DFT results

PET-MAD-S 1.6 (machine-learned potential) gives rhombohedral LaBN₂ (R3̄m) an elastic constant C44 of 9.53 GPa and a Hill-averaged Poisson ratio of 0.384.